EV93 gives Rb2VF4 [I4/mmm] (-0.5% biaxial strain in the (001) plane) a net magnetic moment of 0.0 μB/atom.

HSE06 predicts that HfIrCo4 [F-43m] has a net magnetic moment of 1.3 μB/atom.

PBEsol+SOC predicts that MgV2F6 [C2/m] (remark: not the ground state) has a net magnetic moment of 0.7 μB/atom.

HSE06 predicts that IrNi4 [I4/m] has a net magnetic moment of 0.9 μB/atom.

HISS predicts that NiPt5Fe2 [I4/mmm] (-2.4% biaxial strain in the (001) plane) has a net magnetic moment of 1.3 μB/atom.

PBEsol gives L10 IrMn [P4/mmm] (+1.5% uniaxial strain along [001]) a net magnetic moment of 0.0 μB/atom.

HSE06 predicts that K3LaTb2S6 [C2/m] has a net magnetic moment of 1.0 μB/atom.

r2SCAN gives Co2NiAl [P4/mmm] (-3% uniaxial strain along [110]) a net magnetic moment of 0.8 μB/atom.

LDA gives Na2MnGeS4 [I-4] a net magnetic moment of 0.0 μB/atom.

HISS predicts that Ba2OsBiO6 [R-3] (at 6 GPa) (remark: not the ground state) has a net magnetic moment of 0.3 μB/atom.

LDA gives Mo2PdTe3Se3 [R3] a net magnetic moment of 0.0 μB/atom.

PBEsol gives Co2Si [P-62m] (on the lattice of Pd2Si) a net magnetic moment of 0.7 μB/atom.

HSE06 gives Ba3FeNb2O9 [P-3m1] a net magnetic moment of 0.3 μB/atom.

r2SCAN predicts that Eu4CdSTe4 [R3m] has a net magnetic moment of 2.8 μB/atom.

HSE06 predicts that CsVS2 [C2/c] (-3% uniaxial strain along [010], other dimensions held) has a net magnetic moment of 0.0 μB/atom.

PBEsol gives LuScTi4Co6 [I4/mmm] (at 5 GPa) a net magnetic moment of 0.0 μB/atom.

r2SCAN gives Re2FeSn3 [Cmmm] a net magnetic moment of 0.5 μB/atom.

optB86b-vdW gives Co3Zn [P-6m2] a net magnetic moment of 1.1 μB/atom.

r²SCANh predicts that GdSiO [C2/m] (+1% uniaxial strain along [11-20]) has a net magnetic moment of 0.0 μB/atom.

TM predicts that BiCrF6 [R-3] has a net magnetic moment of 0.4 μB/atom.

r2SCAN gives MnO [Cmc21] (-2% biaxial strain in the (001) plane) a net magnetic moment of 0.0 μB/atom.

LAK predicts that BaCoNiAs2 [I-4m2] (on the lattice of BaCoNiP2) has a net magnetic moment of 0.3 μB/atom.

HSE06 predicts that MoPd6Al [P4/mmm] has a net magnetic moment of 0.2 μB/atom.

HISS gives Mn4Pt3Ni [P4/mmm] (on the lattice of Mn4Co3Ni) a net magnetic moment of 2.4 μB/atom.